Calculated properties

Calculations on the Cl_O-Y_Zr complex in monoclinic zirconia (charge -1, spin 1/2, on the O site with 3 Zr at a mean 2.09 Å, about C1 symmetry, nucleus: Zr with 7 O at 2.00 to 2.34 Å, 3.29 Å from the atom with the most spin) with hybrid DFT (HSE06) (remark: hardly checked against measurements for such a metal; much of the isotropic part may be the PAW potential's error; the isotropic part is numerically unsure by about 3 MHz; the orbital term is left out, and may be large; the isotropic part lacks core polarization) yield a ⁹¹Zr isotropic hyperfine coupling constant of 4.33 MHz.